* C12H10Br2ZnN2O4 (space group P-1): vdW-DF-C09 (remark: doubtful: it includes the strain energy of another functional's geometry) ΔEf -0.35 eV per atom
* AgAs₂Ga₃Te₂ (space group P4̄m2, No. 115): PET-MAD-S 1.6 (machine-learned potential) ΔEf -0.38 eV per atom
* AuBiCa (space group P4/nmm, No. 129): DFT (PBEsol) ΔEf -0.62 eV per atom
* NbRuSi (space group Pnma, No. 62): BEEF-vdW ΔEf -0.68 eV per atom
* As₂Be₄PRb (space group C2/m, No. 12): SevenNet-0 (machine-learned potential) ΔEf -0.29 eV per atom
* Ge₂MoSn (space group Pmc2₁, No. 26): DFT (PBEsol) ΔEf 0.24 eV per atom
* CdGe₄Se₅ (space group I4/mmm, No. 139): hybrid DFT (HSE06) ΔEf -0.24 eV per atom
* HfO₈SiZr₂ (space group Pmmn, No. 59): DFT (r2SCAN) ΔEf -3.46 eV per atom
* AlNbO₇Sc₂ (space group C2/m, No. 12), C2/m-ordered, unlike-pair fraction 0%: DFT (PBEsol) ΔEf -3.14 eV per atom
* Ir₂MgO₆ (space group Cmmm, No. 65): DFT (LDA) (remark: doubtful: it includes the strain energy of another functional's geometry) ΔEf -1.67 eV per atom
* NbV (space group Pmm2, No. 25): hybrid DFT (HSE06) (remark: doubtful: it relaxed to a cell whose proportions differ from the given one's by over 8%) ΔEf 0.07 eV per atom
* Co₄FeNi (space group P6/mmm, No. 191): PET-OMat-S (machine-learned potential) ΔEf 0.07 eV per atom